DFT results

Formula & Symmetry & Case & Method & Result & expt. \\
\hline
rocksalt ZnO & - & +4.5% shear deformation between [110] and [001] & PBE+D3(BJ) & calculated energy gap 0.83 eV & unstrained ZnO (P63mc): band gap 3.44 eV (0 K) \\
orthorhombic ordered Hf$_{0.5}$Ti$_{0.5}$NbN$_{2}$ & Pmm2, #25 & +1.5% (001) biaxial strain & AM05 & density of states within about 0.2 eV of the Fermi energy 0.429 states/eV per atom & - \\